DFT results

The (20-1) surface of In2TeSe4 [C2/m] was studied in r2SCAN+rVV10, where its ionization potential equals 5.28 eV.